First-principles data

| Crystal | Case | Functional | Remark | log10 of the forward rate constant in s⁻¹ at 200 °C | log10 of the forward rate constant in s⁻¹ at 300 °C | log10 of the forward rate constant in s⁻¹ at 400 °C | log10 kb (s⁻¹ per site, unit coverages) at 300 °C |
|---|---|---|---|---|---|---|---|
| cyclo[CH(O)CH₂CH₂CHCHCH]* → chd* + O* on Rh(111) | chd: 1,3-cyclohexadiene | harmonic transition-state theory on RPBE//rev-vdW-DF2 | - | 6.3 | 7.5 | 8.5 | 3.4 |
| dissociation step *Si(CH₃)(CHCH₂) → *SiCH₃ + *CH₂CH on the (111) facet of Cu | - | harmonic transition-state theory on optB88-vdW//rev-vdW-DF2 | the same calculation in rev-vdW-DF2 missed its lab check on barriers; the saddle has no imaginary mode on a rigid slab | 5.5 | 6.7 | 7.6 | 12.2 |